First-principles data

## orthorhombic Al2GaIr (No. 63)
LDA results
energy of formation: -0.54 eV/atom

## cubic ordered Cs0.25Li0.75Br (No. 221)
AM05 results
energy of formation: -1.51 eV/atom

## RhLiCu4 (F-43m)
MS-B86bl results
energy of formation: 0.05 eV/atom

## trigonal Cu2Mg3 (No. 164)
PET-MAD-S 1.6 (machine-learned potential) results
energy of formation: 0.00 eV/atom

## AgBSe2 (C2/m)
r2SCAN results
energy of formation: -0.12 eV/atom

## Mo4S2Se5Te (P3m1)
r2SCAN results
remark: doubtful: it includes the strain energy of another functional's geometry
energy of formation: -0.49 eV/atom

## monoclinic InTlSr2Cl2Br4 (No. 6)
vdW-DF3-opt1 results
energy of formation: -1.92 eV/atom

## hexagonal VWC2 (No. 174)
HSE06 results
energy of formation: 0.01 eV/atom

## tetragonal PdMoV (No. 129)
SCAN results
remark: doubtful: it includes the strain energy of another functional's geometry
energy of formation: -0.19 eV/atom

## hexagonal Ni2YGe (No. 194)
SevenNet-0 (machine-learned potential) results
energy of formation: -0.63 eV/atom

## tetragonal Fe3Rh2 (No. 139)
HSE06 results
energy of formation: -0.47 eV/atom

## monoclinic ordered Mg0.25Cd0.25Hg0.5S (No. 6)
optB88-vdW results
energy of formation: -0.69 eV/atom

## hexagonal NbTi5 (No. 189)
PBEsol results
energy of formation: 0.06 eV/atom

## tetragonal SnCaTe2 (No. 123)
revTPSS results
energy of formation: -1.04 eV/atom

## cubic ordered Ta0.25Nb0.75CoSi (No. 215)
SevenNet-0 (machine-learned potential) results
energy of formation: -0.50 eV/atom

## rhombohedral PbCaAgNaCl6 (No. 146)
PBEsol results
energy of formation: -1.54 eV/atom

## rhombohedral InHfTe2 (No. 166)
OFR2 results
remark: doubtful: it includes the strain energy of another functional's geometry
energy of formation: -0.55 eV/atom

## HfPb2GeO8 (Cmm2)
revTPSS results
remark: doubtful: it includes the strain energy of another functional's geometry
energy of formation: -1.69 eV/atom

## tetragonal ordered Hf0.5Zr0.5SnS4 (No. 119)
GAM results
energy of formation: -0.53 eV/atom

## monoclinic InTl3Ba4Sb4 (No. 8)
PBEsol results
energy of formation: -0.68 eV/atom

## monoclinic Pb6Se5 (No. 12)
r2SCAN results
energy of formation: -0.52 eV/atom

## monoclinic ordered BaPdSi1.5Ge1.5 (No. 5)
PET-OMat-S (machine-learned potential) results
energy of formation: -0.50 eV/atom

## tetragonal In2Cu4TiMg (No. 123)
PET-OMat-S (machine-learned potential) results
energy of formation: -0.10 eV/atom

## tetragonal BaLi2Te2 (No. 139)
HSE06 results
energy of formation: -1.48 eV/atom

## orthorhombic Ru3AgYb2Si4 (No. 21)
optB88-vdW results
remark: doubtful: it includes the strain energy of another functional's geometry
energy of formation: -0.62 eV/atom

## hexagonal AgCu3 (No. 187)
PET-MAD-S 1.6 (machine-learned potential) results
energy of formation: 0.12 eV/atom

## orthorhombic GaBaSi (No. 47)
HSE06 results
energy of formation: -0.50 eV/atom

## La4SeS3Cl4 (Pm)
LDA results
remark: doubtful: it includes the strain energy of another functional's geometry
energy of formation: -2.43 eV/atom

## monoclinic Sn2Cd2NAs3 (No. 5)
HSE06 results
energy of formation: -0.02 eV/atom

## cubic AlSr3O (No. 221)
HSE06 results
energy of formation: -1.15 eV/atom

## tetragonal Al2Te4Se (No. 87)
PET-OMAD-S (machine-learned potential) results
energy of formation: -0.26 eV/atom

## VIrNi (P63/mmc)
LDA results
remark: doubtful: it includes the strain energy of another functional's geometry
energy of formation: -0.33 eV/atom